First-principles data

[transition-state theory on r2SCAN+rVV10 with PBEsol's prefactor] single Ag atom adsorbed at the B step edge (triangular microfacet) of Hf(0001) (remark: this method missed its lab check on barriers; the slab's magnetism may be an artefact; the prefactor is assumed, and may be tenfold off): rate constant k(25 °C) per path for descent of the step by the exchange mechanism = 0.032 s⁻¹, rate constant k(100 °C) per path for descent of the step by the exchange mechanism = 18 s⁻¹, rate constant k(250 °C) per path for descent of the step by the exchange mechanism = 23000 s⁻¹, rate constant k(400 °C) per path for descent of the step by the exchange mechanism = 1.2e+06 s⁻¹
[r2SCAN-D4//ωB97X-D3(BJ)] gas-phase abstraction Ni(Me-amd)2 + OH → Ni(CH3NC(CH2)NCH3)(Me-amd) + H2O, Me-amd: N,N'-dimethylacetamidinate (remark: the same calculation in ωB97M-V missed its lab check on activation energies; the saddle lies below the separated products): Δ‡H at 298 K (doublet PES, referenced to separated reactants) = -119.2 kJ mol⁻¹
[rev-vdW-DF2] H* on Si-terminated TaSi2(10-12) with Br preadsorbed at a coverage of 7.9 nm⁻², 1.53 nm² cell (remark: the surface itself rearranges; the layer has a lower arrangement that the search missed; may include a further rebuilding of the surface): total net Bader charge summed over the adsorbate atoms = -0.51 e, adsorption-induced work function change = -0.06 eV, highest-frequency harmonic mode of the adsorbate = 1422 cm⁻¹
[HSE06 hybrid DFT] wurtzite aluminum nitride, Si_Al–Ge_Al complex, charge -1, spin 1/2, about Cs symmetry, nucleus: Al with 4 N at 1.83 to 1.95 Å, 3.24 Å from the atom with the most spin, mean of 2 alike (remark: this charge is never the stable one; the isotropic part lacks core polarization): ²⁷Al principal hyperfine constant Aii (smallest in magnitude) = 7.88 MHz, aluminum-27 A-tensor principal value ranked second by magnitude = 8.28 MHz, largest-magnitude principal component of A(²⁷Al) = 10.1 MHz